formula	case	theory	remark	result
amorphous Ga-Zn oxide (Ga:Zn = 1:1)	O atom (bonded to 2 Ga and 1 Zn at 1.81 to 1.95 Å) (the higher in coupling of 2 such), defect-free, quenched sample 4	r2SCAN meta-GGA	such values missed their lab check; a learned potential made the glass	quadrupole coupling C_Q of ¹⁷O 5.21 MHz; field-gradient asymmetry η 0.18
first-order saddle point on the gas-phase ligand-exchange pathway from TiH2F2 + SiH4 to TiH3F + SiH3F	along the singlet reaction coordinate	ωB97X-D3(BJ)	-	Ti-F distance (breaking bond) 1.96 Å; Ti-F Mayer bond order (breaking bond) 0.39; Si-H distance (breaking bond) 1.73 Å; Si-H Mayer bond order (breaking bond) 0.44; Ti-H distance (forming bond) 1.78 Å; Ti-H Mayer bond order (forming bond) 0.52